[AM05] CaZn2AlSi (I-4m2), neutral Ca vacancy, 25-atom cell: density of states N(E) averaged over approximately EF ± 0.4 eV = 0.288 states/eV per atom
[GGA-PBEsol] AgBi2IrO8 (P2/m), Te_Bi, 1 in 4: density of states N(E) averaged over approximately EF ± 0.4 eV = 0.430 states/eV per atom
[r2SCAN+D3(BJ)-ATM] Hf6O (P-31m), neutral O vacancy, 28-atom cell: density of states N(E) averaged over approximately EF ± 0.4 eV = 0.615 states/eV per atom
[GGA-PBEsol] C7Cr3Ta4 (R3), Hf_Ta (site 1 of 2), 1 in 8: density of states N(E) averaged over approximately EF ± 0.4 eV = 0.515 states/eV per atom, spin polarisation near the Fermi level = 26.00 %, net spin magnetic moment per cell = 9.133 Bohr magnetons, max. atomic spin moment ms = 1.538 Bohr magnetons
[HSE06] C5Ti8 (R-3m), Cl_C (site 2 of 3), 1 in 10: density of states N(E) averaged over approximately EF ± 0.4 eV = 0.323 states/eV per atom
[mBEEF] Al5LaRh (P4/mmm), Ga_Al (3-fold site), 1 in 20: density of states N(E) averaged over approximately EF ± 0.4 eV = 0.289 states/eV per atom
[GGA-PBEsol] Ti2Ni (Fd-3m), As substituting for Ni, 1 in 8: density of states N(E) averaged over approximately EF ± 0.4 eV = 1.359 states/eV per atom
[HSE06] Fe4TiZn40Zr (F-43m): density of states N(E) averaged over approximately EF ± 0.4 eV = 0.256 states/eV per atom, enthalpy of mixing ΔH_mix from the Fd-3m end members ZrFe2Zn20 and TiFe2Zn20 = -0.130 meV per atom